1. TiIrCoIn (space group No. 216): r2SCAN lowest optical phonon at the zone centre (negative if imaginary) 159.0 cm⁻¹
2. K₇TaO₆ (space group No. 146): MACE-MPA-0+D3(BJ) (machine-learned potential) lowest optical phonon at the zone centre (negative if imaginary) 28.06 cm⁻¹